Calculated properties

Crystal	Space group	Case	Theory	Result
Si$_{2}$CN$_{4}$	No. 41	+1.5% shear strain between [001] and [100]	r2SCAN	average nearest-neighbor distance ⟨d$_{NN}$⟩ 1.490 Å; shortest center-to-vertex distance in the N coordination polyhedron 1.202 Å; longest N bond length in the first coordination shell 1.732 Å
La3In2	Immm	-3.6% biaxial strain in the (010) plane, other dimensions held	r2SCAN	average nearest-neighbor distance ⟨d$_{NN}$⟩ 3.092 Å; shortest center-to-vertex distance in the In coordination polyhedron 2.921 Å; longest In bond length in the first coordination shell 3.421 Å